Computed values

## p(2×2)-O/Ir(111) (0.25 ML, fcc hollow), I atom (bonded to Ti, and to 3 Ir of the surface; one of 2 alike) of intact adsorbed TiI4, adsorbed at an areal density of 0.98/nm²
r2SCAN+rVV10 results
remark: at best metastable, as a reacted form is lower; a bond of the surface opens
I–Ti bond length: 2.79 Å
minimum adsorbate–substrate bond length d(I–Ir): 2.77 Å
I-Ir bond length to surface (max): 2.96 Å
vertical distance above the highest heavy atom of the adsorbate-free surface: 1.1 Å

## clean (100) surface of TiN, I atom (bonded to Ti of the surface) of reacted HI (split into I (on Ti) and H (on Ti)), adsorbed at an areal density of 0.86/nm²
r2SCAN+rVV10 results
remark: other products may be lower
I–Ti(surf) bond length: 2.77 Å
vertical distance above the highest heavy atom of the adsorbate-free surface: 2.8 Å